{"compound": "ordered Sn0.75Ge0.25Se", "space_group": "Pm", "system": "Te(Se) (site 1 of 4), 1 in 16", "method": "optB86b-vdW", "remark": "doubtful: it includes the strain energy of another functional's geometry", "substitution energy E_sub [eV]": 0.38}
{"compound": "ordered Cd0.125Hg0.375Zn0.5Te", "space_group": "Pmm2", "system": "In(Hg) (site 2 of 2), 1 in 6", "method": "r2SCAN meta-GGA", "substitution energy E_sub [eV]": 0.22}
{"compound": "CsCuZrSe3", "space_group": "Cmcm", "system": "Br(Se) (6-fold site), 1 in 18", "method": "r2SCAN+rVV10", "remark": "doubtful: it includes the strain energy of another functional's geometry", "substitution energy E_sub [eV]": -0.08}
{"compound": "GaAlO2", "space_group": "R-3m", "system": "F substituting for O, 1 in 14", "method": "r2SCAN+D4", "substitution energy E_sub [eV]": 0.12}
{"compound": "huanzalaite (MgWO4)", "system": "P(O) (next to 1 W), 1 in 16", "method": "r2SCAN meta-GGA", "substitution energy E_sub [eV]": 7.22}
{"compound": "CsLiTlBi", "space_group": "R3m", "system": "Ge substituting for Bi, 1 in 8", "method": "HSE06 hybrid DFT", "remark": "doubtful: it includes the strain energy of another functional's geometry", "substitution energy E_sub [eV]": 1.44}
{"compound": "ordered Mg0.125Cd0.125Zn0.75S", "space_group": "P-42m", "system": "Bi(Zn) (site 1 of 3), 1 in 12", "method": "MACE-MPA-0+D3(BJ) (machine-learned potential)", "substitution energy E_sub [eV]": 2.21}
{"compound": "In2GaP2Sb", "space_group": "Cm", "system": "Sn(In) (next to 3 P and 1 Sb), 1 in 12", "method": "r2SCAN meta-GGA", "remark": "doubtful", "substitution energy E_sub [eV]": 1.28}
{"compound": "hexagonal MoSi2", "system": "substitutional vanadium impurity at the Si site, 1 in 18", "method": "r2SCAN+D3(BJ)", "substitution energy E_sub [eV]": 1.32}
{"compound": "Cr3Si-type Mo3Si", "system": "Pd(Si), 1 in 8", "method": "HSE06 hybrid DFT", "substitution energy E_sub [eV]": 1.55}
{"compound": "TlInBr3", "space_group": "R3", "system": "Pb(In) (site 2 of 2), 1 in 6", "method": "r2SCAN meta-GGA", "substitution energy E_sub [eV]": 0.19}
{"compound": "Sr2CaO3", "space_group": "P-3m1", "system": "Ba substituting for Sr, 1 in 8", "method": "PET-OMat-S (machine-learned potential)", "substitution energy E_sub [eV]": 0.94}
{"compound": "In7NP6", "space_group": "Cm", "system": "Si(P) (site 3 of 3), 1 in 12", "method": "r2SCAN meta-GGA", "substitution energy E_sub [eV]": 1.98}
{"compound": "CrPtPd6", "space_group": "P4/mmm", "system": "Au(Pt), 1 in 4", "method": "HSE06 hybrid DFT", "substitution energy E_sub [eV]": -0.19}
{"compound": "MgNi2P2", "space_group": "I4/mmm", "system": "Fe substituting for Ni, 1 in 10", "method": "DFT-LDA", "remark": "doubtful: it includes the strain energy of another functional's geometry", "substitution energy E_sub [eV]": -0.10}
{"compound": "HfNi2Cu", "space_group": "I4/mmm", "system": "Sc(Hf), 1 in 8", "method": "GGA-PBEsol", "substitution energy E_sub [eV]": 0.16}